According to DD-PBE0 on HSE06 geometries, Al on Ga's site next to N on O's site in InGaZnO4 [P2/m] (Ga and Zn ordered in rows, charge +2, spin 1/2, on the O site with 2 Ga and 2 Zn at a mean 1.99 Å, about Cs symmetry) has a total aluminum spin population of 0.00 electrons, a total gallium spin population of 0.00 electrons, a total indium spin population of 0.00 electrons, a total nitrogen spin population of 0.52 electrons, a total oxygen spin population of 0.41 electrons and a total zinc spin population of 0.07 electrons. According to DD-PBE0 on HSE06 geometries, the Al vacancy (V_Al) in wurtzite AlN [P6_3mc, No. 186] (charge state -1, S = 1, approximately Cs symmetry) has a total aluminum spin population of 0.01 electrons and a total nitrogen spin population of 1.99 electrons. At the r²SCAN on HSE06 geometries level, the Al vacancy (V_Al) in sapphire (Al2O3) (net charge +1, spin quantum number 1, approx. C1 local symmetry) (remark: the state is in doubt) shows a total aluminum spin population of -0.03 electrons and a total oxygen spin population of 2.03 electrons. At the r²SCAN on HSE06 geometries level, the complex formed by a substitutional In atom and a substitutional Al atom (In_Si–Al_Si) in c-Si (q = -1, S = 1/2, approximately C_3v symmetry) shows a total aluminum spin population of 0.27 electrons, a total indium spin population of 0.24 electrons and a total silicon spin population of 0.49 electrons.